At the DFT-PBEsol level, the (10-10) face of La₆Co₂Ni (space group P-31m, no. 162) (11.9 Å thin film) shows an electron work function of 2.90 eV. At the DFT-HSE06 level, Ti₅Ta (space group P2/m, no. 10) shows a density of states within about 0.4 eV of the Fermi energy of 1.051 states/eV per atom. According to TPSS, La₂RhPt₃Si₄ (space group P-4m2, no. 115) (remark: doubtful: the average over energy may be far from the value at the Fermi level itself, and can even change the other way) has a density of states within about 0.4 eV of the Fermi energy of 0.523 states/eV per atom. According to DFT-r2SCAN, Fe₃CoPt₂Ni₂ (space group Pmmm, no. 47) has a density of states within about 0.4 eV of the Fermi energy of 0.574 states/eV per atom, an electron spin polarization in an energy window around EF of -55.76 % and a largest atomic spin magnetic moment of 3.209 Bohr magnetons.